DFT results

Compound  Space group  Functional  Remark  Energy of mixing from NbRh and NbCo in the Pmma structure [meV/atom]
Nb4Co3Rh  Fmm2  HSE12s+SOC  doubtful: it includes the strain energy of another functional's geometry  29.78